compound	symmetry	functional	result
MgNi7B3	I41/amd	DFT-r2SCAN	unscreened plasma frequency 2.23 eV; RMS Fermi velocity 1.88 ×10⁵ m/s; ρ·λ 20.9 ×10⁻¹⁶ Ω m²; ω<sub>p</sub>,min 2.19 eV; max. plasma freq. 2.25 eV; best-axis ρλ 20.0 ×10⁻¹⁶ Ω m²
ScPd<sub>5</sub>Ga	#123	DFT-r2SCAN	Sc 3d PDOS per atom integrated over occupied states 1.7; occupied Sc 3d band center relative to the Fermi level -2.44 eV; Pd 4d PDOS per atom integrated over occupied states 9.3; occupied Pd 4d band center relative to the Fermi level -2.62 eV; Ga 4s PDOS per atom integrated over occupied states 1.1; occupied Ga 4s band center relative to the Fermi level -6.89 eV
Au<sub>5</sub>Al<sub>4</sub>	#71	DFT-r2SCAN	mean Bader charge on gold atoms -1.45 e; mean Bader charge on aluminum atoms 1.81 e
K<sub>2</sub>AgFeF<sub>6</sub>	#225	r²SCAN+U	energy above the convex hull 19 meV/atom; theoretical density 3.75 g cm⁻³